Simulation summary

## FeCo8Ni [Pm], Ag substituting for Fe, 1 in 4
GAM results
N(E) within ~0.4 eV of E_F: 0.966 states/eV per atom
spin polarization P close to the Fermi level: -73.36 %
total magnetic moment per cell: 66.35 μB
max. atomic spin moment m_s: 2.741 μB